Computed values

| Compound | Case | Theory | Remark | s contribution to the local spin moment in the PAW sphere [electrons] | p-electron spin moment of the atom within its PAW sphere [electrons] | Spin-up minus spin-down d occupation in the atom's PAW sphere [electrons] |
|---|---|---|---|---|---|---|
| InGaZnO4 in the amorphous state | In atom (neighbours O at 2.08, 2.09, 2.17, 2.22, 2.25 and 2.29 Å; nearest metal Zn at 3.13 Å; 5.13 Å from the defect) at interstitial H (charge 0; as H on metal; nearest metals Zn at 1.7 Å, Zn at 1.7 Å, Ga at 3.1 Å, Ga at 3.2 Å and Zn at 3.4 Å) | HSE06 on r2SCAN geometries | a learned potential made the glass; the structure isn't a minimum in HSE06; this form is never the stable one in HSE06 | -0.001 | 0.000 | 0.001 |